First-principles data

NH2 adsorbed on Mo(110), with half a layer of O in threefold hollows (2×1), coverage 0.89 per nm², intact by r²SCAN+rVV10 => shortest bond length between an N atom of the adsorbate and an Mo atom of the surface 2.17 Å, largest Δd(N-H) on adsorption -0.008 Å